r2SCAN with semicore states run on a-InGaZnO4 cooled at a rate of 3 × 10¹² K/s, O atom (bonded to 2 Ga and 1 Zn at 1.83 to 1.93 Å), pristine, quenched model 7 (remark: such values missed their lab check; a learned potential made the glass) finished: quadrupole coupling C_Q of ¹⁷O = 6.04 MHz